Computed values

| Crystal | Symmetry | Case | Method | Substitutional energy [eV] |
|---|---|---|---|---|
| cubic Y2O3 | Ia-3 | Sn substituting for Y (site 1 of 2), 1 in 16 | PBEsol | 6.4 |